## NbWMo2Se8 (space group Pmm2), -0.8% isotropic strain within the (010) plane
PBE+D3(BJ) results
longest Mo–neighbour distance in the first coordination sphere: 2.530 angstrom
(010) out-of-plane strain: 0.319 %

## ZrMoO4 (space group P2_1), +4.5% uniaxial deformation along [001]
DFT (PBEsol) results
longest Mo–neighbour distance in the first coordination sphere: 2.167 angstrom
average transverse strain: -1.559 %

## TaNbMo2P4 (space group Imm2)
DFT (PBE) results
longest Mo–neighbour distance in the first coordination sphere: 2.472 angstrom

## Ta2WMoP4 (space group Pmm2), +0.5% uniaxial deformation along [100]
r2SCAN meta-GGA results
longest Mo–neighbour distance in the first coordination sphere: 2.470 angstrom
average transverse strain: -0.131 %

## TiMo2CrB4 (space group Amm2), +1% biaxial strain in the (100) plane
DFT (PBE) results
longest Mo–neighbour distance in the first coordination sphere: 2.443 angstrom
(100) out-of-plane strain: -0.489 %

## NbW2Mo (space group Pm), +1.5% uniaxial strain along [100]
r2SCAN meta-GGA results
longest Mo–neighbour distance in the first coordination sphere: 2.805 angstrom
average transverse strain: -0.511 %

## MoNbTi2O8 (space group C2/m), at 8 GPa
DFT (PBEsol) results
longest Mo–neighbour distance in the first coordination sphere: 2.009 angstrom
volume change: -3.165 %

## TiMoSi2 (space group P2_1/m), -2.4% uniaxial deformation along [001]
DFT (PBEsol) results
longest Mo–neighbour distance in the first coordination sphere: 2.594 angstrom
average transverse strain: 0.733 %

## V2WMoS8 (space group Pmm2)
PBE+D3(BJ) results
longest Mo–neighbour distance in the first coordination sphere: 2.387 angstrom

## TaNbMo2Al12 (space group Pmmm), -2.4% uniaxial deformation along [100]
r2SCAN meta-GGA results
longest Mo–neighbour distance in the first coordination sphere: 2.905 angstrom
average transverse strain: 0.809 %

## WMoO6 (space group Cmm2), +1.5% uniaxial strain along [001]
r2SCAN meta-GGA results
longest Mo–neighbour distance in the first coordination sphere: 1.795 angstrom
average transverse strain: -0.474 %

## Mo2ReS6 (space group Cm), -4.5% isotropic strain within the (001) plane
PBE+D3(BJ) results
longest Mo–neighbour distance in the first coordination sphere: 2.392 angstrom
(001) out-of-plane strain: 3.025 %

## TiMo2Co2Si3 (space group Cmcm), at 2 gigapascals
DFT (PBE) results
longest Mo–neighbour distance in the first coordination sphere: 3.151 angstrom
volume change: -0.923 %

## Mo4Te3S5 (space group Cm), -1.5% biaxial strain in the (100) plane
PBE+D3(BJ) results
longest Mo–neighbour distance in the first coordination sphere: 2.720 angstrom
(100) out-of-plane strain: 0.654 %

## Nb2Mo3 (space group C2/m), -1% uniaxial deformation along [100]
r2SCAN meta-GGA results
longest Mo–neighbour distance in the first coordination sphere: 2.799 angstrom
average transverse strain: 0.357 %

## Mo4SSe7 (space group Pm), -1% uniaxial deformation along [100]
r2SCAN+D3(BJ) results
longest Mo–neighbour distance in the first coordination sphere: 2.529 angstrom
average transverse strain: 0.202 %